With rev-vdW-DF2, we obtain for MoW$_3$O$_8$F$_8$ (#44) a m$_e$* of 0.88 m_0.
Calculations on a Sc-for-La substitution (ScLa) in LTO La$_2$NiO$_4$ (doped with 25% scandium) with r²SCAN yield a M$_{tot}$ per cell of 4 μB and a maximum site-projected spin moment of 1.657 μB.
Calculations on Sc$_3$As$_2$Te (#12) with PBEsol yield a cell volume per atom of 21.3 Å^3/atom.
Calculations on a (110) slab of IrCo$_2$Al (thickness ≈ 7 Å) with SOGGA yield a density of electronic states g(E) within roughly 0.2 eV on either side of the Fermi level of 1.309 states/eV per atom, a spin polarization ratio near the Fermi energy of -14.74 % and a maximum site-projected spin moment of 0.675 μB.
Calculations on MnCu$_2$Zn$_6$ (#12) with r²SCAN (remark: not the ground state) yield a shortest nearest-neighbor distance of 2.526 Å.
With LDA, we obtain for a neutral As self-interstitial (As$_{i}$) in B$_6$P$_3$AsSb$_2$ (#8) (36-atom simulation cell, with respect to the elemental phases) (remark: doubtful: it includes the strain energy of another functional's geometry) an E$_{form}$ of 5.54 eV.
Calculations on Cd3Al2GaBi3Te3 (Cm) with r²SCAN yield a cell volume per atom of 33.6 Å^3/atom.
With revM06, we obtain for CsRbCaH4 (Cmcm) a computed E$_g$ of 5.74 eV.
Calculations on Ta$_3$Ir$_5$ (#55) with LDA (remark: doubtful: it includes the strain energy of another functional's geometry) yield a ΔH$_f$ of -0.59 eV per atom.
Calculations on Cs$_5$CuBi$_2$ (#166) with optB88-vdW yield a computed largest eigenvalue gap in the neighborhood of the Fermi level of 0.343 eV and a computed energy gap between occupied and unoccupied states of 0.343 eV.
Calculations on an Ir-for-Co substitution (IrCo) in TaCoAl$_5$ (#123) (1/4 substitution) with HSE06 yield a density of electronic states g(E) within roughly 0.4 eV on either side of the Fermi level of 0.361 states/eV per atom.
Calculations on a (100) film of CaPt2Ga2 (about 8 Å thick (on the ordered crystal's own axes), with Ba for the outermost Ca) with vdW-DF3-opt2 yield a density of electronic states g(E) within roughly 0.2 eV on either side of the Fermi level of 0.494 states/eV per atom.